Simulation summary

According to detailed balance with unit sticking on RPBE//rev-vdW-DF2, adsorbed CH₃CCH on Si-terminated NiSi₂(111) (remark: the same calculation in rev-vdW-DF2 missed its lab check on binding energies) has a log10(k_d/s⁻¹) for desorption at 200 °C of 8.3, a log10(k_d/s⁻¹) for desorption at 300 °C of 9.9 and a log10(k_d/s⁻¹) for desorption at 400 °C of 11.0.

At the detailed balance with unit sticking on r2SCAN+rVV10//rev-vdW-DF2 level, adsorbed SiF₂ on Si-terminated Mo₃Si(110) (remark: the same calculation in rev-vdW-DF2 missed its lab check on binding energies) shows a log10(k_d/s⁻¹) for desorption at 200 °C of -7.0, a log10(k_d/s⁻¹) for desorption at 300 °C of -2.9 and a log10(k_d/s⁻¹) for desorption at 400 °C of -0.1.

According to detailed balance with unit sticking on optB88-vdW//rev-vdW-DF2, Al(Me-amd)(CH3)2 adsorbed on Ru(0001) (Me-amd: N,N'-dimethylacetamidinate) (remark: the same calculation in rev-vdW-DF2 missed its lab check on binding energies; a bond is so stretched that an adsorbate may be little more than its pieces; some starts fell apart, so it may be short-lived) has a log10(k_d/s⁻¹) for desorption at 200 °C of -4.4, a log10(k_d/s⁻¹) for desorption at 300 °C of 0.2 and a log10(k_d/s⁻¹) for desorption at 400 °C of 3.4.

According to detailed balance with unit sticking on RPBE//rev-vdW-DF2, N₂H₄ adsorbed on HfN(100) exposing both Hf and N atoms (remark: the same calculation in rev-vdW-DF2 missed its lab check on binding energies; the program warned about an electronic state) has a log10(k_d/s⁻¹) for desorption at 200 °C of 11.4, a log10(k_d/s⁻¹) for desorption at 300 °C of 12.4 and a log10(k_d/s⁻¹) for desorption at 400 °C of 13.0.

At the detailed balance with unit sticking on rev-vdW-DF2 level, SiH₃F adsorbed on NiSi(111) exposing both Ni and Si atoms (remark: this method missed its lab check on binding energies) shows a log10(k_d/s⁻¹) for desorption at 200 °C of 12.0, a log10(k_d/s⁻¹) for desorption at 300 °C of 12.4 and a log10(k_d/s⁻¹) for desorption at 400 °C of 12.7.

At the detailed balance with unit sticking on RPBE//rev-vdW-DF2 level, atomic Zn adsorbed on Mo(110) (remark: the same calculation in rev-vdW-DF2 missed its lab check on binding energies) shows a log10(k_d/s⁻¹) for desorption at 200 °C of 2.3, a log10(k_d/s⁻¹) for desorption at 300 °C of 4.3 and a log10(k_d/s⁻¹) for desorption at 400 °C of 5.7.

According to detailed balance with unit sticking on optB88-vdW//rev-vdW-DF2, adsorbed AlClF₂ on the Al-terminated γ-TiAl(110) surface (remark: the same calculation in rev-vdW-DF2 missed its lab check on binding energies) has a log10(k_d/s⁻¹) for desorption at 200 °C of -6.0, a log10(k_d/s⁻¹) for desorption at 300 °C of -2.0 and a log10(k_d/s⁻¹) for desorption at 400 °C of 0.8.

At the detailed balance with unit sticking on optB88-vdW//rev-vdW-DF2 level, SiF₃N(CH₃)₂(ads) on PtSi(011) (b < a < c setting) with outermost Si layer (remark: the same calculation in rev-vdW-DF2 missed its lab check on binding energies) shows a log10(k_d/s⁻¹) for desorption at 200 °C of 9.7, a log10(k_d/s⁻¹) for desorption at 300 °C of 11.1 and a log10(k_d/s⁻¹) for desorption at 400 °C of 12.1.

At the detailed balance with unit sticking on optB88-vdW//rev-vdW-DF2 level, the ring fragment cyclo[CH₂CH₂CH₂CHCH] bound to the Si-terminated (111) surface of C54-type TiSi₂ (remark: the same calculation in rev-vdW-DF2 missed its lab check on binding energies) shows a log10(k_d/s⁻¹) for desorption at 200 °C of 10.5, a log10(k_d/s⁻¹) for desorption at 300 °C of 11.7 and a log10(k_d/s⁻¹) for desorption at 400 °C of 12.6.

According to detailed balance with unit sticking on r2SCAN+rVV10//rev-vdW-DF2, adsorbed CH₄ on Si-terminated NbSi₂(101̄2) (remark: the same calculation in rev-vdW-DF2 missed its lab check on binding energies) has a log10(k_d/s⁻¹) for desorption at 200 °C of 11.4, a log10(k_d/s⁻¹) for desorption at 300 °C of 11.5 and a log10(k_d/s⁻¹) for desorption at 400 °C of 11.5.

According to detailed balance with unit sticking on rev-vdW-DF2, NO adsorbed on Al/Co-terminated CoAl(110) (remark: this method missed its lab check on binding energies) has a log10(k_d/s⁻¹) for desorption at 200 °C of -11.8, a log10(k_d/s⁻¹) for desorption at 300 °C of -6.9 and a log10(k_d/s⁻¹) for desorption at 400 °C of -3.4.

According to detailed balance with unit sticking on RPBE//rev-vdW-DF2, SiI₃OH* on tetragonal MoSi₂(110) (Mo/Si termination) (remark: the same calculation in rev-vdW-DF2 missed its lab check on binding energies) has a log10(k_d/s⁻¹) for desorption at 200 °C of 4.7, a log10(k_d/s⁻¹) for desorption at 300 °C of 6.9 and a log10(k_d/s⁻¹) for desorption at 400 °C of 8.5.

According to detailed balance with unit sticking on r2SCAN+rVV10//rev-vdW-DF2, adsorbed CH₂NH on Al-terminated Al₃Ta(110) (remark: the same calculation in rev-vdW-DF2 missed its lab check on binding energies) has a log10(k_d/s⁻¹) for desorption at 200 °C of 0.8, a log10(k_d/s⁻¹) for desorption at 300 °C of 3.8 and a log10(k_d/s⁻¹) for desorption at 400 °C of 5.8.

According to detailed balance with unit sticking on RPBE//rev-vdW-DF2, AlH(CH3)Cl adsorbed on Al-terminated RuAl(100) (remark: the same calculation in rev-vdW-DF2 missed its lab check on binding energies) has a log10(k_d/s⁻¹) for desorption at 200 °C of 1.8, a log10(k_d/s⁻¹) for desorption at 300 °C of 4.6 and a log10(k_d/s⁻¹) for desorption at 400 °C of 6.5.

According to detailed balance with unit sticking on rev-vdW-DF2, SiH3OC(CF3)(CHC(CF3)(O)) adsorbed on Rh(211) (remark: this method missed its lab check on binding energies; some starts fell apart, so it may be short-lived) has a log10(k_d/s⁻¹) for desorption at 200 °C of -6.2, a log10(k_d/s⁻¹) for desorption at 300 °C of -1.8 and a log10(k_d/s⁻¹) for desorption at 400 °C of 1.2.

At the detailed balance with unit sticking on rev-vdW-DF2 level, Al(CH3)Br2 adsorbed on Al-terminated Al3Ti(110) (remark: this method missed its lab check on binding energies) shows a log10(k_d/s⁻¹) for desorption at 200 °C of -2.1, a log10(k_d/s⁻¹) for desorption at 300 °C of 1.2 and a log10(k_d/s⁻¹) for desorption at 400 °C of 3.5.

According to detailed balance with unit sticking on rev-vdW-DF2, CH₃I/ε-TaN(101̄1) (N-terminated surface) (remark: this method missed its lab check on binding energies) has a log10(k_d/s⁻¹) for desorption at 200 °C of 0.0, a log10(k_d/s⁻¹) for desorption at 300 °C of 2.6 and a log10(k_d/s⁻¹) for desorption at 400 °C of 4.4.

According to detailed balance with unit sticking on optB88-vdW//rev-vdW-DF2, CH3NH2 adsorbed on Co/Si-terminated CoSi(100) (remark: the same calculation in rev-vdW-DF2 missed its lab check on binding energies) has a log10(k_d/s⁻¹) for desorption at 200 °C of 2.4, a log10(k_d/s⁻¹) for desorption at 300 °C of 4.9 and a log10(k_d/s⁻¹) for desorption at 400 °C of 6.6.

According to detailed balance with unit sticking on optB88-vdW//rev-vdW-DF2, HMe-amd adsorbed on Ir(111) (HMe-amd: N,N'-dimethylacetamidine) (remark: the same calculation in rev-vdW-DF2 missed its lab check on binding energies) has a log10(k_d/s⁻¹) for desorption at 200 °C of -1.9, a log10(k_d/s⁻¹) for desorption at 300 °C of 2.0 and a log10(k_d/s⁻¹) for desorption at 400 °C of 4.7.

At the detailed balance with unit sticking on rev-vdW-DF2 level, CH₃Br(ads) on Si-terminated WSi₂(112), tetragonal phase (remark: this method missed its lab check on binding energies) shows a log10(k_d/s⁻¹) for desorption at 200 °C of 10.6, a log10(k_d/s⁻¹) for desorption at 300 °C of 11.2 and a log10(k_d/s⁻¹) for desorption at 400 °C of 11.6.

According to detailed balance with unit sticking on rev-vdW-DF2, cyclo[CH2CH2CH2CHCH] adsorbed on Sc/Si-terminated ScSi(010) (axes c < a < b) (remark: this method missed its lab check on binding energies; the program warned about an electronic state) has a log10(k_d/s⁻¹) for desorption at 200 °C of 8.0, a log10(k_d/s⁻¹) for desorption at 300 °C of 9.6 and a log10(k_d/s⁻¹) for desorption at 400 °C of 10.7.

At the detailed balance with unit sticking on rev-vdW-DF2 level, BH₂N(C(CH₃)(NCH₃))(CH₃)(ads) on Co(0001) (remark: this method missed its lab check on binding energies) shows a log10(k_d/s⁻¹) for desorption at 200 °C of -5.2, a log10(k_d/s⁻¹) for desorption at 300 °C of -0.8 and a log10(k_d/s⁻¹) for desorption at 400 °C of 2.2.

At the detailed balance with unit sticking on RPBE//rev-vdW-DF2 level, IrF4 adsorbed on Si-terminated IrSi(011) (axes b < a < c) (remark: the same calculation in rev-vdW-DF2 missed its lab check on binding energies; some starts fell apart, so it may be short-lived) shows a log10(k_d/s⁻¹) for desorption at 200 °C of -15.9, a log10(k_d/s⁻¹) for desorption at 300 °C of -10.2 and a log10(k_d/s⁻¹) for desorption at 400 °C of -6.1.

At the detailed balance with unit sticking on rev-vdW-DF2 level, C₂H₂/HfSi(210) (Si termination, lattice parameters b < c < a) (remark: this method missed its lab check on binding energies) shows a log10(k_d/s⁻¹) for desorption at 200 °C of -8.0, a log10(k_d/s⁻¹) for desorption at 300 °C of -3.6 and a log10(k_d/s⁻¹) for desorption at 400 °C of -0.6.

At the detailed balance with unit sticking on r2SCAN+rVV10//rev-vdW-DF2 level, CH3NCH2 adsorbed on Ni-terminated δ-Ni2Si(100) (axes b < a < c) (remark: the same calculation in rev-vdW-DF2 missed its lab check on binding energies) shows a log10(k_d/s⁻¹) for desorption at 200 °C of -0.2, a log10(k_d/s⁻¹) for desorption at 300 °C of 2.6 and a log10(k_d/s⁻¹) for desorption at 400 °C of 4.6.

At the detailed balance with unit sticking on optB88-vdW//rev-vdW-DF2 level, the AlBr₃/W(110) adsorption system (remark: the same calculation in rev-vdW-DF2 missed its lab check on binding energies; a pose with a barely broken bond is lower; some starts fell apart, so it may be short-lived) shows a log10(k_d/s⁻¹) for desorption at 200 °C of -11.4, a log10(k_d/s⁻¹) for desorption at 300 °C of -6.6 and a log10(k_d/s⁻¹) for desorption at 400 °C of -3.3.

At the detailed balance with unit sticking on r2SCAN+rVV10//rev-vdW-DF2 level, C₂H₄ adsorbed on CoSi₂(110) exposing both Co and Si atoms (remark: the same calculation in rev-vdW-DF2 missed its lab check on binding energies) shows a log10(k_d/s⁻¹) for desorption at 200 °C of 0.6, a log10(k_d/s⁻¹) for desorption at 300 °C of 3.5 and a log10(k_d/s⁻¹) for desorption at 400 °C of 5.4.

According to detailed balance with unit sticking on r2SCAN+rVV10//rev-vdW-DF2, SiI3OC(CH3)(CHC(CH3)(O)) adsorbed on Ru/Si-terminated CsCl-type RuSi(110) (remark: the same calculation in rev-vdW-DF2 missed its lab check on binding energies; a lower, chelated state may have been missed) has a log10(k_d/s⁻¹) for desorption at 200 °C of 1.9, a log10(k_d/s⁻¹) for desorption at 300 °C of 5.1 and a log10(k_d/s⁻¹) for desorption at 400 °C of 7.3.

According to detailed balance with unit sticking on r2SCAN+rVV10//rev-vdW-DF2, C₂H₄* on the Si-terminated RhSi(011) surface (MnP structure type, axes b < a < c) (remark: the same calculation in rev-vdW-DF2 missed its lab check on binding energies) has a log10(k_d/s⁻¹) for desorption at 200 °C of 5.0, a log10(k_d/s⁻¹) for desorption at 300 °C of 7.1 and a log10(k_d/s⁻¹) for desorption at 400 °C of 8.5.

According to detailed balance with unit sticking on optB88-vdW//rev-vdW-DF2, CH₃CH(CH₃)CH₃ adsorbed on RhAl(110) exposing both Al and Rh atoms (remark: the same calculation in rev-vdW-DF2 missed its lab check on binding energies) has a log10(k_d/s⁻¹) for desorption at 200 °C of 9.8, a log10(k_d/s⁻¹) for desorption at 300 °C of 10.8 and a log10(k_d/s⁻¹) for desorption at 400 °C of 11.4.

According to detailed balance with unit sticking on rev-vdW-DF2, IrF₃ adsorbed on IrAl(110) exposing both Al and Ir atoms (remark: this method missed its lab check on binding energies) has a log10(k_d/s⁻¹) for desorption at 200 °C of -37.8, a log10(k_d/s⁻¹) for desorption at 300 °C of -28.0 and a log10(k_d/s⁻¹) for desorption at 400 °C of -21.1.

At the detailed balance with unit sticking on r2SCAN+rVV10//rev-vdW-DF2 level, adsorbed SiH₃Cl on Si-terminated TaSi₂(101̄2) (remark: the same calculation in rev-vdW-DF2 missed its lab check on binding energies) shows a log10(k_d/s⁻¹) for desorption at 200 °C of 6.0, a log10(k_d/s⁻¹) for desorption at 300 °C of 7.9 and a log10(k_d/s⁻¹) for desorption at 400 °C of 9.1.